{"formula": "(101)-oriented alpha-cristobalite SiO2 with a silanol number of 4.9 OH/nm2 (all single silanols)", "case": "reaction O-Al(acac)2* + H2O + H2O → O-Al(OH)(acac)* + Hacac + H2O (co-reactant's ligand exchange; following O-H* + Al(acac)3 → O-Al(acac)2* + Hacac; the grafted Al is bonded to one O of the surface), A_cell = 1.63 nm²", "xc": "HSE06-D3(BJ)//r2SCAN+rVV10", "theoretical gap of the thin slab with its surface states (before the step) [eV]": 4.28, "highest occupied level of the slab (before the step, relative to vacuum) [eV]": -6.41, "lowest unoccupied level of the slab (before the step, relative to vacuum) [eV]": -2.12, "theoretical gap of the thin slab with its surface states (after the step, with any gaseous product gone) [eV]": 4.73, "highest occupied level of the slab (after the step, with any gaseous product gone, relative to vacuum) [eV]": -7.05, "lowest unoccupied level of the slab (after the step, with any gaseous product gone, relative to vacuum) [eV]": -2.32}